{"formula": "Al2SbAs", "sg": "P-4m2", "case": "Ge on Al's site, an ordered alloy", "xc": "HSE06 hybrid DFT", "remark": "spin-orbit coupling matters here, and is left out; this method missed its lab check", "(1+/0) CTL above the VBM [eV]": 1.30, "(1+/0) CTL below the CBM [eV]": 0.05}
{"formula": "polar orthorhombic hafnia", "sg": "Pca21", "case": "C_O, O site type: 4 × Hf at mean 2.18 Å, spin polarization 0 μB at q = +2 and 1 μB at q = +1, metastable minimum used for q = +2", "xc": "DD-r2SCAN", "(2+/1+) CTL above the VBM [eV]": 2.97, "(2+/1+) CTL below the CBM [eV]": 3.90}
{"formula": "HfSiO4 (hafnium orthosilicate)", "sg": "I41/amd", "case": "Ti_Hf-Vac_Hf, energetically preferred configuration in each charge state", "xc": "HSE06 hybrid DFT", "remark": "not checked against measurements", "(0/2−) CTL above the VBM [eV]": 1.77, "pressure derivative of the (0/-2) level position above the valence-band maximum [meV/GPa]": 14, "d[EC − ε(0/-2)]/dP [meV/GPa]": 11}
{"formula": "rutile germania", "sg": "P42/mnm", "case": "Zn_Ge, M_tot = 2 μ_B at q = 0, M_tot = 1 μ_B at q = -1, metastable state at q = 0", "xc": "HISS", "remark": "this method missed its lab check", "(0/1−) CTL above the VBM [eV]": 1.50, "(0/1−) CTL below the CBM [eV]": 3.54}
{"formula": "A-lanthana", "case": "Hf_La, M_tot = 1 μ_B at q = 0, M_tot = 0 μ_B at q = -1, metastable state at q = 0", "xc": "HISS", "remark": "one charge is never the lowest (negative U); this method missed its lab check", "(0/1−) CTL above the VBM [eV]": 5.50, "(0/1−) CTL below the CBM [eV]": 0.40}
{"formula": "ferroelectric lithium tantalate", "sg": "R3c", "case": "W_i", "xc": "r2SCAN with HSE06 band edges", "remark": "a lower state may be missing; spin-orbit coupling matters here, and is left out; less sure for a partly filled d or f shell; the host's gap is unsure; the guest may have taken a host atom's site", "(2+/0) CTL above the VBM [eV]": 4.26, "(2+/0) CTL below the CBM [eV]": 1.18}
{"formula": "stibnite antimony sulfide", "case": "Cu_i", "xc": "DD-RSH-CAM", "remark": "a lower state may be missing; less sure for a partly filled d or f shell; a charge may not be stable; this method missed its lab check", "(2+/1+) CTL above the VBM [eV]": 0.26, "(2+/1+) CTL below the CBM [eV]": 1.56, "(1−/3−) CTL above the VBM [eV]": 1.60, "(1−/3−) CTL below the CBM [eV]": 0.22}
{"formula": "cubic dysprosia", "case": "Re_Dy, Wyckoff 8a site, 6-fold coordinated by O, mean neighbour distance 2.28 Å", "xc": "HSE06 hybrid DFT", "remark": "spin-orbit coupling matters here, and is left out; less sure for a partly filled d or f shell; the host's gap may be too narrow", "(1+/0) CTL above the VBM [eV]": 4.57, "(1+/0) CTL below the CBM [eV]": 0.89}
{"formula": "α-aluminum oxide", "sg": "R-3c", "case": "Na_Al, overall spin moment 1 μB when the defect charge is -1, 0 μB when it is -2", "xc": "HSE06 hybrid DFT", "(1−/2−) CTL above the VBM [eV]": 1.52, "(1−/2−) CTL below the CBM [eV]": 6.59}
{"formula": "ordered In0.25Al0.75P", "sg": "P-43m", "case": "Co_Al, alloy with ordered site occupancies", "xc": "HSE06 hybrid DFT", "remark": "less sure for a partly filled d or f shell; the host's gap may be too narrow; this method missed its lab check", "(1+/0) CTL above the VBM [eV]": 0.12, "(1+/0) CTL below the CBM [eV]": 2.28, "(0/1−) CTL above the VBM [eV]": 0.38, "(0/1−) CTL below the CBM [eV]": 2.03}
{"formula": "diamond-cubic germanium", "sg": "Fd-3m", "case": "S_Ge-F_i, energetically preferred configuration in each charge state", "xc": "DD-r2SCAN", "(1+/1−) CTL above the VBM [eV]": 0.65, "pressure derivative of the (+1/-1) level position above the valence-band maximum [meV/GPa]": -1, "d[EC − ε(+1/-1)]/dP [meV/GPa]": 50}
{"formula": "zinc-blende aluminum arsenide", "sg": "F-43m", "case": "Re_Al", "xc": "HSE06 hybrid DFT", "remark": "spin-orbit coupling matters here, and is left out; less sure for a partly filled d or f shell; a charge may not be stable", "(2+/1+) CTL above the VBM [eV]": 0.21, "(2+/1+) CTL below the CBM [eV]": 1.88, "(0/1−) CTL above the VBM [eV]": 1.98, "(0/1−) CTL below the CBM [eV]": 0.11}
{"formula": "monoclinic gallium(III) oxide", "case": "Zr_Ga-Vac_Ga, 4-fold O-coordinated Ga site (mean distance 1.84 Å) and 4-fold O-coordinated Ga site (mean distance 1.84 Å), total magnetic moment 1 μB for q = +1 and 2 μB for q = 0, metastable configuration for q = +1", "xc": "DD-r2SCAN", "remark": "it has rearranged away from the named sites; one charge is never the lowest (negative U); may be a broken-symmetry spin state; its two charges lie on unlike sites", "(1+/0) CTL above the VBM [eV]": 1.03, "(1+/0) CTL below the CBM [eV]": 4.51}
{"formula": "an extra Y atom in amorphous SiOₓ with x = 1.5", "case": "mean over cells' lowest sites", "xc": "HSE06 on r2SCAN geometries", "remark": "not checked against measurements; the glass is a bond-switching model", "(3+/1+) CTL above the VBM [eV]": 0.73, "(1+/0) CTL above the VBM [eV]": 2.65}
{"formula": "tetragonal SrTiO3", "sg": "I4/mcm", "case": "Ru on Ti's site, net spin 3 μB at charge +1 and 2 μB at charge 0", "xc": "r2SCAN meta-GGA", "remark": "depends on the cell's size; may include a distortion of the host itself; this method missed its lab check", "(1+/0) CTL above the VBM [eV]": 1.46, "(1+/0) CTL below the CBM [eV]": 0.85}
{"formula": "wurtzite indium(III) nitride", "case": "Cd_In", "xc": "DD-RSH-CAM", "remark": "an unsure finite-size correction; not converged with the cell's size; this method missed its lab check", "(1+/0) CTL above the VBM [eV]": 0.13, "(1+/0) CTL below the CBM [eV]": 0.55}
{"formula": "ordered GeSe0.25S0.75", "sg": "P-1", "case": "C_i, alloy with ordered site occupancies", "xc": "DD-RSH-CAM", "remark": "a lower state may be missing; this method missed its lab check", "(0/2−) CTL above the VBM [eV]": 0.63, "(0/2−) CTL below the CBM [eV]": 0.94}
{"formula": "Bi3SbTe6", "sg": "R-3m", "case": "Si on Te's site, an ordered alloy, on the 6c site with 3 Bi neighbours at a mean 3.07 Å", "xc": "HSE06 hybrid DFT", "remark": "a charge may not be stable; spin-orbit coupling matters here, and is left out; this method missed its lab check", "(4+/0) CTL above the VBM [eV]": 0.21, "(4+/0) CTL below the CBM [eV]": 0.51}
{"formula": "single interstitial Ir atom in a-GeO2", "case": "cell average, taking the minimum-energy configuration from each cell", "xc": "r2SCAN+rVV10 on r2SCAN geometries", "remark": "not checked against measurements; a learned potential made the glass", "(3+/2+) CTL above the VBM [eV]": 0.67, "(2+/1+) CTL above the VBM [eV]": 1.16, "(1+/0) CTL above the VBM [eV]": 2.17, "(0/1−) CTL above the VBM [eV]": 2.81}
{"formula": "rutile stannic oxide", "case": "Hg_Sn, overall spin moment 1 μB when the defect charge is +1, 2 μB when it is 0", "xc": "DD-r2SCAN", "(1+/0) CTL above the VBM [eV]": 0.94, "(1+/0) CTL below the CBM [eV]": 3.05}
{"formula": "galena (lead(II) sulfide)", "sg": "Fm-3m", "case": "Ir_Pb", "xc": "DD-RSH-CAM + a hydrogenic model with r2SCAN's band mass", "remark": "spin-orbit coupling matters here, and is left out; less sure for a partly filled d or f shell; this method missed its lab check", "(1+/0) CTL above the VBM [eV]": 0.59, "(1+/0) CTL below the CBM [eV]": 0.00}
{"formula": "substitutional Cl on the Se site in freestanding InSe monolayer", "xc": "dielectric-dependent range-separated hybrid r2SCAN", "remark": "such values missed their lab check", "(1+/1−) CTL above the VBM [eV]": 2.37, "(1+/1−) CTL below the CBM [eV]": 0.81, "absolute (+1/-1) transition level (vacuum level = 0) [eV]": -4.58}
{"formula": "ordered Ga0.125Al0.875N", "sg": "Cm", "case": "Re_Al, atomically ordered alloy, substitution at the 4b Wyckoff site, 4 neighbouring N atoms, average site–N distance 1.89 Å", "xc": "DD-RSH-CAM", "remark": "spin-orbit coupling matters here, and is left out; less sure for a partly filled d or f shell", "(4+/3+) CTL above the VBM [eV]": 0.43, "(4+/3+) CTL below the CBM [eV]": 5.56, "(3+/2+) CTL above the VBM [eV]": 0.95, "(3+/2+) CTL below the CBM [eV]": 5.03, "(2+/1+) CTL above the VBM [eV]": 2.82, "(2+/1+) CTL below the CBM [eV]": 3.16}
{"formula": "cubic gallium(III) phosphide", "case": "Vac_P, overall spin moment 0 μB when the defect charge is +1, 1 μB when it is 0", "xc": "HISS", "remark": "one charge is never the lowest (negative U); this method missed its lab check", "(1+/0) CTL above the VBM [eV]": 1.64, "(1+/0) CTL below the CBM [eV]": 0.90}